## orthorhombic dichromium pentoxide (Cr₂O₅) (Cmcm)
r²SCAN+U+rVV10 results
conduction-band effective mass: 11.00 m₀